DFT results

| Formula | Case | Method | Remark | Lowest formation energy over all sites for a hydroxyl next to two trapped electrons at charge -1 [eV] |
|---|---|---|---|---|
| a-In-Sn-O (In:Sn = 5:1) containing an H_i defect | realization no. 4 of the 155-atom cell, electron chemical potential at the CBM, atomic reference ½H2 | HSE06 | a learned potential made the glass; not checked against measurements; includes a lasting rearrangement of the glass | -0.09 |